| Crystal | Symmetry | System | Theory | Remark | Highest-frequency Γ mode without LO–TO splitting [cm-1] |
|---|---|---|---|---|---|
| Fr2NbSeCl5 | I4mm | - | GGA-PBEsol | without LO-TO splitting | 335 |
| NaSbSSe | R3m | - | GGA-PBEsol | without LO-TO splitting | 235 |
| SrLiBi | P-6m2 | - | PET-OMat-S (machine-learned potential) | without LO-TO splitting | 349 |
| Sr6ZrO8 | Fm-3m | - | rigid-ion Morse (force field) | without LO-TO splitting | 682 |
| SrMgO2 | P4/mmm | - | rigid-ion Morse (force field) | without LO-TO splitting | 585 |
| TiNi2 | Fd-3m | +1.6% uniaxial strain along [001], other dimensions held | r²SCAN | without LO-TO splitting | 400 |
| YLu3O8 | Cm | - | r²SCAN | without LO-TO splitting | 916 |
| wurtzite aluminum monophosphide | - | -0.8% biaxial strain in the (0001) plane | r²SCAN | without LO-TO splitting | 447 |